Relaxed structures from a DFT study of these cases:
- C on O's site with added F near the interface of amorphous SiO2 on amorphous InGaZnO4
- C on O's site near the interface of amorphous SiO2 on amorphous InGaZnO4

They can include metastable forms and reference structures, such as a clean host or a free molecule. Learned potentials proposed many of the starting structures, and made any amorphous part.

A periodic cell (CGa20In20O149Si35Zn20), relaxed in r2SCAN:
245
Lattice="11 0 0 0 11 0 0 0 26.3236" pbc="T T T"
O 6.871 4.565 0.027
Si 9.309 10.099 0.086
O 4.73 10.317 0.103
O 7.613 9.986 0.153
O 9.741 0.577 0.407
O 6.701 1.915 0.394
O 1.553 7.5 0.518
Zn 8.832 2.174 0.62
O 4.62 3.79 0.571
Zn 0.465 5.805 0.556
Ga 6.281 0.179 0.734
O 2.16 2.519 0.718
O 2.079 10.434 0.826
In 5.407 5.827 0.951
O 9.565 6.067 0.97
O 6.64 7.503 1.167
O 10.002 9.073 1.165
In 8.645 7.593 1.897
Ga 0.949 8.761 1.889
Zn 3.031 3.892 1.979
In 1.954 1.036 2.204
O 9.073 3.305 2.151
O 1.115 4.775 2.161
O 6.105 10.805 2.501
O 4.34 5.428 2.711
Zn 4.675 9.395 2.69
Ga 10.729 3.66 2.822
O 2.757 8.476 2.825
O 0.004 7.52 3.08
O 6.024 2.866 3.152
O 0.761 10.251 3.174
O 0.466 2.046 3.263
O 3.569 10.952 3.324
O 3.171 2.539 3.435
Zn 7.901 2.593 3.483
O 8.194 8.564 3.662
Ga 5.623 4.537 3.795
Zn 3.716 7.022 3.76
Zn 7.517 10.339 3.821
O 7.068 5.683 3.902
Zn 0.882 5.959 3.861
In 5.105 1.221 4.047
Ga 2.309 9.863 4.139
O 8.597 0.912 4.171
O 5.18 8.255 4.257
O 10.417 4.621 4.433
In 10.676 0.646 4.606
In 10.016 8.239 4.78
Zn 6.903 7.454 4.858
O 2.466 6.17 4.966
Ga 2.601 2.192 5.172
O 6.311 10.909 5.291
O 1.747 0.553 5.407
In 8.467 4.995 5.378
O 7.407 3.209 5.51
O 4.845 4.568 5.456
O 2.696 9.058 5.703
O 10.126 10.001 5.76
O 4.246 1.763 5.942
O 8.691 6.991 5.862
Zn 5.142 9.374 5.939
O 0.291 7.172 6.125
O 10.192 1.944 6.216
O 1.895 3.592 6.167
Zn 10.945 3.738 6.201
In 8.022 1.259 6.313
Ga 3.215 4.958 6.282
Ga 2.033 7.549 6.514
Ga 5.722 3.558 6.788
O 6.312 7.998 6.891
O 9.584 4.81 7.261
In 2.219 10.547 7.276
O 3.288 6.475 7.399
O 6.28 1.914 7.505
Ga 10.089 6.683 7.483
O 4.348 10.113 7.566
O 6.688 4.956 7.668
Zn 10.051 9.977 7.698
Ga 4.756 0.916 7.758
O 4.028 3.959 7.815
Ga 7.569 8.836 7.946
O 8.058 10.69 7.86
Zn 5.422 6.545 8.011
Zn 10.611 1.771 8.187
O 9.318 8.22 8.246
O 1.764 8.653 8.217
O 0.485 0.062 8.339
O 2.998 1.27 8.444
O 8.736 2.233 8.395
Ga 2.612 3.078 8.569
Ga 8.063 4.015 8.603
O 0.503 6.192 8.713
O 0.778 3.278 8.817
Ga 7.291 1.192 9.324
In 2.39 7.014 9.415
O 5.5 0.5 9.547
Ga 10.901 4.719 9.617
O 4.614 7.435 9.571
O 6.983 8.826 9.696
O 6.889 3.054 9.805
O 9.058 5.05 9.827
In 4.948 9.479 9.829
Zn 1.06 9.637 9.924
O 3.283 3.081 10.391
Zn 5.166 3.546 10.493
O 10.409 10.311 10.631
O 3.028 10.091 10.701
O 3.2 5.738 10.786
In 3.047 1.099 10.915
In 8.569 9.41 10.874
O 8.052 0.633 11.003
O 5.997 5.263 11.141
O 1.469 8.101 11.158
O 0.509 5.022 11.336
O 9.815 2.668 11.38
Ga 8.459 5.848 11.423
Ga 4.686 6.58 11.476
Ga 10.395 0.921 11.565
Zn 2.364 4.277 11.638
O 9.284 7.432 11.567
In 7.764 2.841 11.8
O 1.176 1.5 11.855
O 5.621 2.232 11.989
O 4.772 8.403 12.084
C 7.008 4.929 12.202
In 0.264 6.933 12.408
Zn 10.814 3.78 12.678
O 7.537 9.325 12.718
In 2.718 8.967 12.756
O 3.538 1.054 13.006
O 9.878 0.013 13.191
Zn 7.838 0.242 13.168
O 4.362 5.751 13.258
Si 5.077 1.514 13.352
O 2.163 4.277 13.54
Ga 5.752 9.178 13.542
O 5.897 0.1 13.552
O 10.051 5.511 13.562
O 2.061 6.99 13.584
Zn 8.528 7.962 13.684
O 10.424 8.409 13.747
O 1.321 10.284 13.798
O 8.161 2.061 13.867
In 1.695 1.549 13.951
In 5.931 4.411 14.02
Si 2.913 5.657 14.025
Si 10.752 9.953 14.085
O 10.8 2.588 14.182
O 5.162 2.589 14.531
O 4.025 9.231 14.506
O 6.661 7.893 14.597
Si 9.339 2.505 14.901
Si 9.672 5.418 15.149
O 8.926 4.01 15.389
O 8.625 6.645 15.47
O 3.251 5.683 15.605
O 10.238 10.151 15.616
O 6.253 5.413 15.721
Si 6.981 6.808 15.774
O 2.173 1.912 15.852
O 10.981 5.542 16.081
Si 4 9.661 16.091
O 9.488 1.587 16.216
O 5.282 10.622 16.264
Si 9.366 0.035 16.647
O 2.67 10.435 16.577
O 7.79 10.685 16.596
O 4.331 3.728 17.04
Si 2.432 0.973 17.107
Si 3.509 5.104 17.087
O 4.225 8.406 17.067
O 6.674 7.426 17.232
Si 6.4 0.177 17.27
O 6.239 1.788 17.38
Si 0.499 5.441 17.61
O 2.015 4.883 17.713
Si 4.893 2.522 17.935
Si 5.211 7.478 17.949
O 3.724 1.406 18.005
O 4.389 6.09 18.042
O 1.185 1.035 18.131
O 9.906 10.761 18.137
O 0.474 6.95 18.221
O 10.489 4.505 18.47
O 6.262 10.562 18.765
Si 10.885 0.717 19.003
O 10.005 2.04 19.318
O 5.278 3.088 19.41
O 5.592 8.09 19.409
O 2.494 8.081 19.581
Si 1.037 7.364 19.67
Si 10.281 3.556 19.765
Si 5.714 9.628 19.951
O 0.324 0.013 20.378
O 3.081 4.077 20.445
O 0.035 8.393 20.418
O 4.187 9.958 20.397
O 1.211 6.031 20.559
O 0.616 3.508 20.667
Si 4.657 3.857 20.669
O 9.063 4.108 20.703
O 5.276 5.345 20.872
Si 3.211 8.765 20.876
Si 1.707 4.597 21.088
Si 0.508 9.696 21.276
O 6.599 9.811 21.284
O 3.955 7.597 21.734
O 2.041 9.455 21.748
O 4.903 3.003 22.021
Si 4.971 6.388 22.071
Si 8.77 3.954 22.286
O 6.415 6.98 22.448
O 7.489 3.011 22.531
O 10.677 9.873 22.625
O 1.861 4.742 22.687
Si 6.632 10.37 22.821
O 5.973 0.843 22.936
O 8.834 8.036 22.852
Si 6.046 2.443 23.011
O 10.113 3.417 23.006
O 8.475 5.398 23.027
Si 7.795 6.873 23.236
O 8.21 10.593 23.157
O 4.338 5.534 23.322
Si 9.347 9.484 23.405
Si 2.882 5.054 23.887
O 5.955 9.362 23.863
O 5.739 2.945 24.524
Si 10.54 3.432 24.575
O 2.349 6.343 24.733
O 0.707 2.342 24.822
O 2.935 3.684 24.765
O 7.54 6.92 24.847
O 9.691 9.435 24.976
O 2.964 0.914 25.131
O 2.831 9.089 25.085
O 10.888 4.924 25.162
O 9.105 3.175 25.329
Si 2.22 2.364 25.426
In 8.692 5.27 25.644
Si 2.751 7.576 25.709
In 6.163 8.463 25.656
Si 3.138 10.475 25.911
Si 5.926 3.24 26.102
O 4.302 7.281 26.19

A periodic cell (CGa20In20O149Si35Zn20, charge +4), relaxed in r2SCAN:
245
Lattice="11 0 0 0 11 0 0 0 26.3236" pbc="T T T"
Si 9.324 10.073 0.148
O 4.725 10.243 0.149
O 7.633 9.93 0.259
O 6.748 1.871 0.37
Zn 8.885 2.131 0.476
O 1.574 7.449 0.471
O 9.786 0.524 0.558
O 4.67 3.691 0.558
Zn 0.445 5.791 0.569
Ga 6.288 0.144 0.721
O 2.162 2.471 0.738
In 5.394 5.757 0.847
O 2.05 10.354 0.802
O 9.527 6.023 0.973
O 6.528 7.497 1.168
O 10.026 9.006 1.188
In 8.536 7.588 1.755
Ga 0.96 8.722 1.796
Zn 3.055 3.835 1.938
O 9.158 3.233 2.075
In 1.883 0.961 2.167
O 1.136 4.718 2.172
O 6.073 10.838 2.513
Zn 4.664 9.386 2.578
O 4.359 5.378 2.666
Ga 10.783 3.583 2.803
O 2.835 8.435 2.764
O 0.152 7.441 3.028
Zn 7.933 2.383 3.204
O 0.761 10.194 3.168
O 6.106 2.832 3.258
O 3.509 10.956 3.305
O 0.529 2.008 3.383
O 3.219 2.587 3.497
O 8.203 8.542 3.595
Zn 3.791 6.99 3.686
Ga 5.593 4.505 3.78
Zn 0.963 5.883 3.841
Zn 7.458 10.292 3.803
O 7.051 5.636 3.858
In 5.037 1.218 4.005
Ga 2.323 9.756 4.063
O 8.581 0.861 4.191
O 5.212 8.274 4.241
O 10.466 4.466 4.478
In 10.652 0.581 4.649
In 10.053 8.153 4.606
Zn 6.919 7.429 4.749
O 2.556 6.139 4.958
Ga 2.548 2.182 5.163
In 8.499 4.898 5.172
O 6.265 10.939 5.304
O 1.684 0.588 5.481
O 4.874 4.604 5.497
O 2.757 9.066 5.675
O 10.346 9.818 5.708
O 7.351 3.247 5.79
O 8.739 6.904 5.754
O 4.231 1.822 5.945
Zn 5.08 9.386 5.91
O 0.36 7.042 5.975
In 7.855 1.2 6.294
O 1.868 3.549 6.344
Zn 10.842 3.519 6.258
Ga 3.226 4.944 6.274
O 10.013 1.764 6.397
Ga 2.069 7.532 6.437
Ga 5.748 3.584 6.803
O 6.287 8.008 6.89
O 9.48 4.739 7.201
Ga 10.151 6.522 7.241
In 2.047 10.49 7.263
O 3.315 6.452 7.426
Zn 9.999 9.879 7.556
O 4.306 10.165 7.591
Ga 4.528 1.01 7.673
O 6.162 1.905 7.681
O 8.121 10.529 7.702
O 3.982 3.89 7.889
Zn 5.298 6.664 7.92
Ga 7.537 8.816 7.921
O 6.478 4.969 7.972
O 1.687 8.565 8.088
O 9.309 7.915 8.236
O 2.746 1.277 8.315
Zn 10.29 1.628 8.413
Ga 2.314 3.069 8.366
O 0.304 10.934 8.433
Ga 8.104 4.21 8.536
O 8.489 2.404 8.705
O 0.501 6.095 8.652
O 0.493 3.203 8.839
In 2.321 7.009 9.375
Ga 6.826 1.649 9.479
O 4.613 7.671 9.551
O 5.057 0.742 9.676
Ga 10.855 4.729 9.684
Zn 4.773 4.09 9.764
O 8.998 5.32 9.795
O 7.365 8.523 9.794
In 4.649 9.712 9.767
Ga 8.79 7.185 9.913
Zn 0.811 9.706 9.992
O 3.025 3.164 10.235
O 6.502 3.36 10.294
O 2.679 10.177 10.518
O 3.587 5.647 10.574
In 2.943 1.199 10.734
O 10.318 10.655 10.862
O 7.487 0.739 10.969
O 1.43 8.063 11.06
In 8.426 9.875 11.17
O 0.596 5.046 11.365
Ga 4.644 6.993 11.378
O 9.333 7.741 11.528
O 9.565 2.693 11.597
Zn 2.451 4.37 11.634
C 6.575 5.979 11.777
O 4.769 8.819 11.941
Ga 10.518 1.127 11.965
O 1.283 1.719 12.107
In 7.52 2.555 12.091
O 7.347 5.345 12.289
In 0.203 7.038 12.428
O 3.76 0.481 12.524
Zn 10.61 3.937 12.672
In 2.717 9.322 12.678
O 5.565 2.611 12.937
O 7.588 9.543 13.034
O 4.473 6.36 13.12
O 9.845 0.123 13.466
Si 4.815 1.235 13.478
O 2.796 4.483 13.545
O 10.13 5.602 13.606
O 2.03 7.201 13.569
Ga 5.712 9.231 13.584
Zn 8.53 8.004 13.746
O 10.422 8.491 13.813
O 5.912 0.14 13.9
O 1.313 10.403 13.864
Si 3.11 6.074 13.95
O 8.164 2.141 14.119
Zn 7.861 0.203 14.188
In 1.735 1.619 14.207
O 10.826 2.715 14.168
Si 10.774 10.003 14.242
O 6.507 7.709 14.326
O 3.994 9.276 14.513
O 3.883 1.931 14.635
In 4.763 3.861 14.588
O 6.344 5.048 14.925
Si 9.446 2.616 15.04
Si 9.688 5.528 15.174
O 8.465 6.617 15.304
Si 6.783 6.508 15.394
O 3.511 5.855 15.54
O 9.08 4.098 15.558
O 10.33 10.14 15.797
O 10.927 5.866 16.123
Si 3.968 9.632 16.126
O 1.596 1.855 16.187
O 9.652 1.639 16.298
O 5.349 10.422 16.388
O 7.837 10.866 16.397
O 2.704 10.507 16.58
Si 9.448 0.105 16.748
O 4.324 3.803 16.817
O 6.374 6.949 16.878
O 4.091 8.305 17.016
Si 3.452 5.21 17.059
Si 6.437 0.209 17.243
O 6.104 1.807 17.185
Si 2.273 0.926 17.291
O 1.949 4.906 17.5
Si 0.458 5.57 17.621
Si 5.154 7.407 17.844
Si 4.831 2.581 17.86
O 3.61 1.559 17.989
O 4.272 6.066 18.139
O 0.571 7.022 18.305
O 9.768 10.803 18.276
O 10.478 4.586 18.437
O 1.231 0.683 18.491
O 6.51 10.686 18.76
O 5.819 8.149 19.118
Si 10.79 0.685 19.208
O 5.297 3.256 19.236
O 10.024 2.106 19.28
O 2.61 8.117 19.597
Si 10.297 3.623 19.737
Si 1.163 7.403 19.753
Si 5.902 9.626 19.845
O 4.366 9.966 20.227
O 3.127 4.037 20.39
O 0.18 8.426 20.516
O 0.659 3.538 20.581
Si 4.714 3.921 20.6
O 1.355 6.047 20.596
O 0.007 0.045 20.658
O 9.111 4.187 20.702
O 5.264 5.43 20.816
Si 3.337 8.879 20.837
Si 1.772 4.569 21.069
O 6.732 9.702 21.215
Si 0.588 9.733 21.399
O 2.195 9.693 21.639
O 4.078 7.726 21.73
O 5.051 3.016 21.889
Si 5.002 6.435 22.061
Si 8.85 3.982 22.287
O 7.593 3.016 22.529
O 6.466 6.95 22.471
O 1.908 4.613 22.671
Si 6.796 10.353 22.726
O 6.113 0.82 22.757
O 10.915 9.691 22.846
Si 6.143 2.414 22.919
O 8.902 8.011 22.885
O 10.22 3.452 22.962
O 8.385 10.58 23.023
O 8.531 5.39 23.101
O 4.339 5.541 23.271
Si 7.842 6.874 23.266
Si 9.453 9.445 23.435
O 6.121 9.419 23.845
Si 2.905 5.018 23.859
O 5.763 2.836 24.454
Si 10.606 3.415 24.537
O 2.325 6.32 24.649
O 0.753 2.311 24.817
O 2.975 3.68 24.8
O 7.566 6.929 24.88
O 2.851 9.058 25.047
O 9.652 9.443 25.03
O 3.006 0.886 25.167
O 9.141 3.132 25.232
O 10.922 4.885 25.193
Si 2.259 2.342 25.428
In 8.725 5.228 25.585
Si 2.75 7.529 25.634
In 6.147 8.441 25.601
Si 3.138 10.425 25.9
Si 5.957 3.173 26.023
O 4.306 7.213 26.091
O 6.881 4.517 26.254

A periodic cell (CGa20In20O149Si35Zn20, charge +3, net moment 1 μB), relaxed in r2SCAN:
245
Lattice="11 0 0 0 11 0 0 0 26.3236" pbc="T T T"
O 6.899 4.553 0.022
Si 9.354 10.063 0.082
O 7.658 9.976 0.205
O 4.725 10.292 0.16
O 9.859 0.516 0.428
Zn 8.958 2.105 0.379
O 6.78 1.915 0.499
Zn 0.475 5.821 0.498
O 1.577 7.487 0.506
O 4.689 3.721 0.642
Ga 6.301 0.157 0.714
O 2.138 2.501 0.724
O 2.065 10.388 0.826
In 5.417 5.804 0.936
O 9.572 6.05 0.959
O 6.613 7.507 1.171
O 10.041 9.039 1.167
In 8.623 7.595 1.82
Ga 0.943 8.763 1.833
O 9.208 3.287 1.917
Zn 3.042 3.87 1.932
O 1.158 4.782 2.134
In 1.905 1.001 2.175
O 6.068 10.866 2.505
Zn 4.632 9.424 2.619
Ga 10.791 3.644 2.732
O 4.323 5.439 2.718
O 2.762 8.481 2.811
Zn 7.915 2.493 2.978
O 0.036 7.518 3.069
O 0.72 10.256 3.183
O 0.519 2.071 3.331
O 3.512 10.96 3.344
O 3.239 2.562 3.438
O 6.168 2.916 3.493
O 8.181 8.605 3.591
O 7.024 5.7 3.842
Zn 0.91 5.957 3.793
Zn 3.708 7.046 3.755
Zn 7.51 10.377 3.766
Ga 5.546 4.597 3.856
In 5.045 1.239 4.001
O 8.552 1.03 4.08
Ga 2.267 9.828 4.112
O 5.168 8.309 4.262
O 10.42 4.556 4.374
In 10.63 0.689 4.628
In 10.003 8.274 4.698
Zn 6.9 7.503 4.784
O 2.433 6.217 4.981
Ga 2.567 2.217 5.142
In 8.513 5.018 5.136
O 6.306 10.986 5.269
O 1.68 0.617 5.446
O 4.811 4.693 5.554
O 2.604 9.091 5.714
O 9.993 10.034 5.706
O 8.654 6.994 5.768
O 4.267 1.905 5.944
Zn 5.13 9.403 5.925
O 1.817 3.608 6.125
O 0.242 7.239 6.111
In 7.854 1.31 6.164
O 7.415 3.506 6.165
Zn 10.876 3.65 6.188
O 9.978 1.916 6.324
Ga 3.103 4.984 6.284
Ga 1.981 7.579 6.528
Ga 5.546 3.534 6.841
O 6.275 7.998 6.919
O 9.537 4.867 7.155
In 2.054 10.534 7.279
O 3.224 6.482 7.438
Ga 10.041 6.722 7.417
O 4.305 10.106 7.531
O 6.157 1.891 7.639
Zn 9.976 9.932 7.624
Ga 4.587 0.916 7.71
O 7.926 10.707 7.768
O 3.812 3.915 7.873
Zn 5.242 6.708 7.968
Ga 7.497 8.824 8.017
Ga 8.056 4.095 8.15
O 6.253 4.835 8.204
O 9.242 8.209 8.229
O 1.693 8.667 8.244
O 2.835 1.215 8.298
Zn 10.316 1.709 8.342
O 0.295 0.038 8.408
Ga 2.382 2.939 8.588
O 8.47 2.358 8.684
O 0.449 6.191 8.681
O 0.57 3.234 8.774
Ga 7.17 0.935 9.068
In 2.308 7.009 9.448
O 5.282 0.569 9.58
Ga 10.824 4.732 9.574
O 4.475 7.536 9.613
Zn 4.771 4.296 9.667
O 8.957 5.016 9.657
O 6.943 8.882 9.769
In 4.86 9.537 9.853
Zn 1.05 9.72 10.016
O 3.258 3.024 10.303
O 3.428 5.555 10.63
O 7.852 0.455 10.693
O 2.958 10.19 10.776
O 6.497 3.803 10.86
O 10.457 10.318 10.926
In 3.468 1.153 11.108
Ga 8.318 5.936 11.08
In 8.525 9.49 11.06
O 1.494 8.039 11.168
O 0.488 4.977 11.294
O 6.372 6.009 11.263
O 9.654 2.47 11.514
Ga 4.62 6.745 11.504
Zn 2.324 4.184 11.574
O 9.151 7.392 11.654
C 6.74 4.724 11.761
Ga 10.638 0.905 11.879
In 7.639 2.122 11.863
O 1.327 1.687 11.967
O 5.574 1.768 12.109
O 4.74 8.521 12.12
In 0.257 6.91 12.45
Zn 10.583 3.8 12.602
In 2.706 9.068 12.831
O 7.596 9.427 12.946
O 3.536 0.811 13.247
O 4.424 5.732 13.171
O 9.858 0.04 13.434
O 2.327 4.159 13.504
O 2.114 6.884 13.53
Si 5.067 1.286 13.586
O 10.075 5.498 13.588
Zn 8.552 7.889 13.708
Ga 5.749 9.092 13.655
O 10.436 8.39 13.75
O 1.314 10.266 13.806
In 5.877 4.275 13.912
In 1.836 1.906 14.04
O 8.114 2.061 14.004
Si 2.989 5.593 14.007
O 5.936 10.974 13.988
Zn 7.899 0.053 14.128
O 10.792 2.644 14.136
Si 10.795 9.908 14.192
O 6.632 7.622 14.423
O 5.098 2.539 14.572
O 4.031 9.099 14.601
Si 9.393 2.525 14.957
Si 9.738 5.421 15.193
O 9.018 4.01 15.485
O 8.658 6.632 15.483
O 6.414 5.196 15.576
O 3.39 5.564 15.562
Si 6.994 6.658 15.697
O 10.31 10.023 15.745
O 2.113 1.943 15.995
O 0.063 5.603 16.074
O 9.622 1.532 16.202
Si 3.969 9.557 16.185
O 5.305 10.423 16.432
O 7.832 10.731 16.401
O 2.671 10.422 16.567
Si 9.44 0.001 16.692
O 4.36 3.622 17.053
Si 3.558 5.006 17.086
O 6.586 7.337 17.085
Si 2.411 0.923 17.186
O 4.11 8.287 17.152
Si 6.463 0.089 17.299
O 6.232 1.684 17.401
Si 0.555 5.462 17.618
O 2.051 4.847 17.671
Si 5.2 7.393 17.947
Si 4.902 2.437 17.992
O 4.452 5.969 18.041
O 3.716 1.336 18.073
O 1.158 0.882 18.198
O 0.57 6.957 18.242
O 9.8 10.767 18.225
O 10.51 4.535 18.435
O 6.548 10.447 18.774
Si 10.833 0.706 19.078
O 10.003 2.076 19.285
O 5.315 3.032 19.444
O 5.71 8.009 19.361
O 2.591 8.076 19.582
Si 10.291 3.59 19.735
Si 1.138 7.364 19.694
Si 5.872 9.539 19.933
O 4.341 9.933 20.305
O 0.146 8.402 20.439
O 0.205 0.038 20.485
O 3.111 4.006 20.451
O 0.632 3.522 20.622
O 1.315 6.027 20.577
Si 4.689 3.829 20.691
O 9.073 4.15 20.67
Si 3.312 8.809 20.844
O 5.272 5.338 20.869
Si 1.748 4.565 21.085
Si 0.582 9.709 21.308
O 6.705 9.708 21.297
O 4.022 7.642 21.741
O 2.158 9.582 21.67
O 4.95 3.014 22.066
Si 4.993 6.391 22.065
Si 8.807 3.969 22.253
O 7.543 3.017 22.534
O 6.444 6.96 22.455
O 1.891 4.669 22.694
O 10.82 9.77 22.712
O 8.876 8.014 22.84
Si 6.737 10.351 22.799
O 6.069 0.822 22.862
O 10.189 3.449 22.921
Si 6.113 2.416 23.005
O 8.512 5.389 23.048
O 8.318 10.58 23.13
Si 7.829 6.866 23.227
O 4.353 5.544 23.323
Si 9.425 9.443 23.4
Si 2.908 5.033 23.881
O 6.038 9.403 23.889
Si 10.59 3.451 24.487
O 5.812 2.834 24.562
O 2.349 6.32 24.722
O 0.737 2.351 24.791
O 2.983 3.685 24.81
O 7.571 6.917 24.848
O 9.697 9.374 24.989
O 10.905 4.921 25.142
O 2.86 9.072 25.079
O 2.98 0.9 25.162
O 9.118 3.176 25.181
Si 2.238 2.358 25.419
In 8.72 5.255 25.599
In 6.183 8.427 25.626
Si 2.768 7.551 25.684
Si 3.142 10.451 25.914
Si 5.983 3.207 26.118
O 4.318 7.247 26.172

A periodic cell (CGa20In20O149Si35Zn20, charge +1, net moment 1 μB), relaxed in r2SCAN:
245
Lattice="11 0 0 0 11 0 0 0 26.3236" pbc="T T T"
O 6.876 4.565 0.013
Si 9.316 10.106 0.093
O 4.735 10.314 0.108
O 7.622 9.987 0.17
O 9.755 0.579 0.433
O 6.714 1.917 0.407
Zn 0.465 5.814 0.545
O 1.56 7.502 0.512
Zn 8.843 2.179 0.601
O 4.632 3.784 0.574
Ga 6.287 0.18 0.734
O 2.169 2.522 0.725
O 2.082 10.428 0.831
In 5.406 5.827 0.929
O 9.563 6.07 0.966
O 6.622 7.515 1.169
O 10.012 9.074 1.168
In 8.629 7.602 1.869
Ga 0.952 8.769 1.87
Zn 3.044 3.892 1.974
O 9.094 3.311 2.141
In 1.958 1.036 2.202
O 1.127 4.78 2.157
O 6.1 10.814 2.507
O 4.35 5.434 2.706
Zn 4.68 9.396 2.682
Ga 10.747 3.661 2.812
O 2.776 8.476 2.822
O 0.03 7.527 3.076
O 6.033 2.873 3.167
O 0.766 10.251 3.182
O 0.489 2.055 3.281
O 3.565 10.959 3.332
Zn 7.904 2.586 3.438
O 3.184 2.554 3.458
O 8.196 8.567 3.649
Ga 5.627 4.548 3.791
Zn 0.902 5.965 3.838
Zn 3.731 7.023 3.756
Zn 7.519 10.343 3.81
O 7.077 5.685 3.902
In 5.102 1.228 4.043
Ga 2.317 9.849 4.13
O 8.6 0.924 4.155
O 5.188 8.265 4.273
O 10.441 4.615 4.438
In 10.679 0.648 4.598
Zn 6.912 7.459 4.85
In 10.021 8.248 4.753
O 2.474 6.167 4.973
Ga 2.601 2.192 5.183
In 8.489 4.992 5.348
O 6.323 10.927 5.296
O 1.739 0.564 5.429
O 7.398 3.223 5.543
O 4.86 4.581 5.462
O 2.696 9.066 5.708
O 10.091 10.01 5.749
O 8.7 6.99 5.853
Zn 5.155 9.384 5.947
O 4.252 1.768 5.956
O 0.291 7.196 6.116
O 10.187 1.939 6.221
O 1.914 3.579 6.238
Zn 10.949 3.73 6.197
In 8.012 1.257 6.281
Ga 3.235 4.965 6.287
Ga 2.038 7.545 6.497
Ga 5.754 3.573 6.783
O 6.314 8.009 6.918
O 9.583 4.815 7.262
In 2.193 10.542 7.277
O 3.297 6.484 7.403
O 6.281 1.92 7.538
Ga 10.074 6.698 7.451
O 4.345 10.124 7.577
Ga 4.727 0.939 7.743
O 6.681 4.962 7.715
Zn 10.03 9.97 7.676
O 4.055 3.962 7.835
O 8.031 10.708 7.865
Zn 5.415 6.558 8.01
Ga 7.561 8.844 7.983
Zn 10.592 1.761 8.186
O 1.755 8.658 8.216
O 9.307 8.221 8.254
O 0.45 0.042 8.375
O 2.957 1.272 8.432
O 8.725 2.253 8.395
Ga 2.592 3.088 8.508
Ga 8.077 4.025 8.594
O 0.506 6.205 8.686
O 0.767 3.259 8.839
Ga 7.272 1.179 9.241
In 2.384 7.024 9.4
O 5.445 0.555 9.562
Ga 10.928 4.734 9.585
O 4.609 7.45 9.586
O 6.963 8.867 9.732
O 9.088 5.028 9.832
In 4.918 9.514 9.795
O 6.913 3.095 9.876
Zn 1.003 9.62 9.915
O 3.273 3.079 10.367
Zn 5.143 3.516 10.419
O 2.992 10.086 10.695
O 10.398 10.291 10.739
O 3.2 5.722 10.755
O 8.009 0.619 10.916
In 2.968 1.097 10.855
In 8.508 9.47 10.953
O 6.034 5.325 11.173
O 1.451 8.091 11.151
O 0.487 5.03 11.328
Ga 8.542 5.758 11.431
O 9.749 2.661 11.473
Ga 4.637 6.615 11.462
Ga 10.39 0.917 11.63
Zn 2.348 4.272 11.612
O 9.194 7.413 11.658
In 7.715 2.584 11.806
O 1.146 1.557 11.865
O 5.613 2.318 12.068
O 4.754 8.413 12.084
C 6.937 4.979 12.173
In 0.257 6.946 12.416
Zn 10.832 3.784 12.689
In 2.701 8.992 12.743
O 7.561 9.38 12.84
O 3.513 1.039 12.945
O 4.357 5.703 13.222
O 9.854 0.041 13.275
Si 5.027 1.484 13.363
O 2.151 4.254 13.521
Ga 5.728 9.149 13.549
O 5.872 0.094 13.552
Zn 7.848 0.178 13.587
O 10.037 5.509 13.555
O 2.073 6.973 13.563
Zn 8.543 7.929 13.685
O 10.444 8.423 13.758
O 1.321 10.314 13.784
O 8.128 2.088 13.938
In 1.71 1.585 13.961
In 5.854 4.301 14.01
Si 2.909 5.635 14.01
Si 10.768 9.96 14.12
O 10.797 2.599 14.193
O 6.598 7.768 14.501
O 4.01 9.224 14.501
O 5.069 2.516 14.581
Si 9.357 2.532 14.941
Si 9.681 5.436 15.155
O 8.951 4.029 15.427
O 8.615 6.659 15.436
O 3.274 5.644 15.581
O 6.308 5.313 15.667
Si 6.957 6.747 15.72
O 10.279 10.146 15.66
O 2.147 1.916 15.872
O 10.99 5.589 16.073
Si 3.987 9.649 16.091
O 9.518 1.593 16.234
O 5.291 10.586 16.252
O 7.797 10.715 16.492
O 2.664 10.436 16.558
Si 9.381 0.04 16.663
O 4.323 3.705 17.039
Si 2.414 0.961 17.119
Si 3.503 5.08 17.079
O 4.198 8.392 17.064
Si 6.412 0.163 17.244
O 6.635 7.391 17.157
O 6.226 1.767 17.369
Si 0.499 5.464 17.61
O 2.005 4.877 17.691
Si 4.885 2.503 17.942
Si 5.2 7.462 17.927
O 3.711 1.389 18.011
O 4.387 6.071 18.02
O 1.16 0.985 18.135
O 0.496 6.968 18.221
O 9.848 10.773 18.172
O 10.478 4.531 18.457
O 6.339 10.523 18.728
Si 10.857 0.723 19.025
O 9.999 2.067 19.301
O 5.282 3.075 19.408
O 5.629 8.07 19.372
O 2.524 8.088 19.569
Si 1.068 7.375 19.671
Si 10.276 3.581 19.757
Si 5.763 9.607 19.923
O 4.234 9.958 20.345
O 0.278 0.033 20.41
O 3.085 4.059 20.435
O 0.071 8.407 20.42
O 0.616 3.523 20.647
O 1.243 6.037 20.551
Si 4.662 3.854 20.667
O 9.067 4.133 20.705
O 5.268 5.349 20.858
Si 3.246 8.787 20.853
Si 1.719 4.596 21.08
Si 0.532 9.71 21.285
O 6.634 9.793 21.262
O 3.984 7.622 21.721
O 2.084 9.507 21.712
O 4.916 3.01 22.022
Si 4.98 6.394 22.06
Si 8.782 3.964 22.289
O 6.431 6.97 22.437
O 7.501 3.023 22.534
O 1.868 4.732 22.679
O 10.73 9.841 22.656
Si 6.67 10.37 22.795
O 6.003 0.841 22.899
O 8.849 8.036 22.858
Si 6.062 2.44 23.003
O 10.13 3.423 22.998
O 8.49 5.402 23.05
O 8.249 10.598 23.122
Si 7.804 6.88 23.239
O 4.339 5.545 23.311
Si 9.373 9.483 23.405
O 5.995 9.371 23.849
Si 2.886 5.058 23.879
O 5.746 2.918 24.524
Si 10.552 3.435 24.569
O 2.345 6.349 24.719
O 0.717 2.345 24.827
O 2.943 3.695 24.772
O 7.539 6.929 24.85
O 9.691 9.447 24.982
O 2.973 0.919 25.142
O 2.834 9.095 25.08
O 10.896 4.926 25.162
O 9.113 3.176 25.316
Si 2.229 2.371 25.429
In 8.699 5.272 25.628
In 6.163 8.471 25.644
Si 2.753 7.578 25.695
Si 3.142 10.476 25.912
Si 5.936 3.235 26.097
O 4.305 7.28 26.172
